DFT results

Within r²SCAN+rVV10, orthorhombic perovskite BaTiO3(010) covered by orthorhombic CaNb2O4(100) is found to have a work of separation per unit area of 0.79 J/m² and an interface dipole of -0.25 eV.
Within r²SCAN+rVV10, trigonal GaAsO4(01-12) covered by tetragonal MoO2(001) (remark: this method failed a lab check: work of separation) is found to have a work of separation per unit area of 1.26 J/m².